Calculated properties

CaRhIr2B2 (space group Cmmm) by r2SCAN meta-GGA → states at the Fermi level per eV per atom of its element (Ca 3d) 0.11, states at the Fermi level per eV per atom of its element (Rh 4d) 0.20, states at the Fermi level per eV per atom of its element (Ir 5d) 0.16, states at the Fermi level per eV per atom of its element (B 2p) 0.10
In4Se3S2 (space group C2/m) by r2SCAN+rVV10 → states at the Fermi level per eV per atom of its element (In 5s) 0.21, states at the Fermi level per eV per atom of its element (In 5p) 0.083, states at the Fermi level per eV per atom of its element (Se 4p) 0.13, states at the Fermi level per eV per atom of its element (S 3p) 0.14
V3WIr6 (space group P21/m) by r2SCAN meta-GGA → states at the Fermi level per eV per atom of its element (V 3d) 0.75, states at the Fermi level per eV per atom of its element (W 5d) 0.66, states at the Fermi level per eV per atom of its element (Ir 5d) 0.41
Ti4Co5Ga (space group P4/mmm) by r2SCAN meta-GGA → states at the Fermi level per eV per atom of its element (Ti 3d) 0.66, states at the Fermi level per eV per atom of its element (Co 3d) 0.23, states at the Fermi level per eV per atom of its element (Ga 4s) 0.029, states at the Fermi level per eV per atom of its element (Ga 4p) 0.21
Ba2Eu2BiAsO (space group I4mm) by r2SCAN+rVV10 → states at the Fermi level per eV per atom of its element (As 4p) 0.006, states at the Fermi level per eV per atom of its element (O 2p) 0.012
Ti3Zn2Ga (space group Cmmm) by r2SCAN meta-GGA → states at the Fermi level per eV per atom of its element (Ti 3d) 0.68, states at the Fermi level per eV per atom of its element (Zn 3d) 0.012, states at the Fermi level per eV per atom of its element (Ga 4s) 0.006, states at the Fermi level per eV per atom of its element (Ga 4p) 0.20
Ba2CaAg6 (space group P6/mmm) by r2SCAN meta-GGA → states at the Fermi level per eV per atom of its element (Ba 5d) 0.50, states at the Fermi level per eV per atom of its element (Ca 3d) 0.28, states at the Fermi level per eV per atom of its element (Ag 4d) 0.022
Hf4GeP7 (space group Pm) by r2SCAN meta-GGA → states at the Fermi level per eV per atom of its element (Hf 5d) 0.15, states at the Fermi level per eV per atom of its element (Ge 4s) 0.035, states at the Fermi level per eV per atom of its element (Ge 4p) 0.071, states at the Fermi level per eV per atom of its element (P 3p) 0.12
SmPtGe (space group Pmmn) by r2SCAN meta-GGA → states at the Fermi level per eV per atom of its element (Sm 5d) 0.36, states at the Fermi level per eV per atom of its element (Pt 5d) 0.17, states at the Fermi level per eV per atom of its element (Ge 4s) 0.017, states at the Fermi level per eV per atom of its element (Ge 4p) 0.26
EuAg5 (space group P6/mmm) by r2SCAN meta-GGA → states at the Fermi level per eV per atom of its element (Eu 5d) 0.89, states at the Fermi level per eV per atom of its element (Eu 4f) 0.33, states at the Fermi level per eV per atom of its element (Ag 4d) 0.054
YMgNi4 (space group F-43m) by r2SCAN meta-GGA → states at the Fermi level per eV per atom of its element (Y 4d) 0.23, states at the Fermi level per eV per atom of its element (Ni 3d) 0.72
Ca2AgGaN (space group P21/m) by r2SCAN meta-GGA → states at the Fermi level per eV per atom of its element (Ca 3d) 0.27, states at the Fermi level per eV per atom of its element (Ag 4d) 0.028, states at the Fermi level per eV per atom of its element (Ga 4s) 0.051, states at the Fermi level per eV per atom of its element (Ga 4p) 0.27, states at the Fermi level per eV per atom of its element (N 2p) 0.10